## B at the Σ19 (331)[1-10] symmetric-tilt GB of fcc Cu, GB solute coverage = 0.9 atoms nm⁻²
RPBE results
remark: the same calculation in r2SCAN missed its lab check
lowest segregation energy E_seg,min with respect to the most stable solute site in bulk Cu (negative if bound): -1.29 eV